First-principles data

With DFT-LDA, we obtain for the neutral H interstitial (Hᵢ) in Cs1 K2 O8 P2 Sc1 in P-3m1 (28-site supercell) (remark: doubtful) a net spin moment of the cell of 0.000 μB and a largest spin moment on one atom of 0.000 μB. Calculations on a neutral missing Se atom (V_Se) (site 5 of 5) in Mo3 Nb1 S3 Se5 in Cm (24-site supercell) with r2SCAN meta-GGA yield a density of states within about 0.4 eV of the Fermi level of 0.385 states/eV per atom. Calculations on a (001) slab of Cu8 Sn1 in I4/mmm (3.7 Å slab) with GGA-PBEsol yield a calculated band gap of 0.00 eV. Calculations on a Zn substitutional on Co (Zn_Co) (site 1 of 4) in Co8 Sc3 Sn1 in P3m1 (1 out of 24) with r2SCAN meta-GGA yield a lattice constant a of 4.860 Å, a lattice constant c of 8.140 Å, a mean distance from the doped site to its 6 nearest neighbours of 2.499 Å and a change in volume per atom of 0.808 %. Calculations on a neutral As-on-Sc antisite in ScAsTe in P4/nmm (24-atom cell) with r2SCAN meta-GGA (remark: doubtful) yield a density of states within about 0.4 eV of the Fermi level of 0.274 states/eV per atom. With PBEsol+SOC, we obtain for a (100) slab of As1 Dy1 O1 Ru1 in P4/nmm (4.0 Å slab) a net moment of 1.23 μB/atom. Calculations on Ag3 Ga3 Mg1 in R-3 with GGA-PBEsol (remark: without LO-TO splitting) yield a top optical phonon of 274 cm-1. With BLYP, we obtain for a (110) slab of Co1 Ru1 Ta1 Zn1 in F-43m (4.2 Å slab) (remark: doubtful: it includes the strain energy of another functional's geometry) a surface energy of 1.77 J/m2. With GGA-PBEsol, we obtain for ordered Rb₂Al₁.₅In₁.₅ in Imm2 a volume of 34.2 Å³/atom. With GGA-PBEsol, we obtain for In substituting for Al in Cr4AlB6 in Cmmm (1 in 4) a substitution energy of 1.98 eV. With HSE06 hybrid DFT, we obtain for neutral antisite Zn on the Pt sublattice (Zn_Pt) (7-fold site) in Ba3 Pt4 Zn7 in P-1 (28-atom supercell, elemental reference states) (remark: doubtful: it includes the strain energy of another functional's geometry) a defect formation energy of 1.86 eV. With GGA-PBEsol, we obtain for a (010) slab of Ca3 Cu4 Si2 in C2/m (6.0 Å slab) a work function of 3.64 eV.